DFT results

Compound, Case, Functional, Remark, Enthalpy change for the reaction at 298 K [kJ mol⁻¹]
the gas-phase reaction Al(dmap)Cl2 → Al(CH3N(CH2)CH3)Cl2 + CH3CHO, dmap: 1-dimethylamino-2-propoxide, ωB97M-V//PBE0-D3(BJ) in PySCF, not checked against measurements, 273.7